{"formula": "BaMgAgSb2", "sg": "I-4m2", "xc": "r2SCAN+rVV10", "unscreened plasma frequency [eV]": 3.29, "root mean square (RMS) electron velocity on the Fermi surface [×10⁵ m/s]": 5.67, "ρλ [×10⁻¹⁶ Ω m²]": 27.8, "minimum plasma frequency [eV]": 2.54, "maximum plasma frequency [eV]": 4.42, "ρ0λ along the best axis [×10⁻¹⁶ Ω m²]": 16.8}
{"formula": "tetragonal IrPdZnAl", "sg": "P4mm", "xc": "r2SCAN", "elastic shear modulus [GPa]": 83.9, "modulus of elasticity [GPa]": 221, "ν": 0.32, "D_calc [g/cm3]": 11.8, "bulk modulus (K) [GPa]": 199, "universal anisotropy index (5G_V/GR + KV/KR − 6)": 0.66}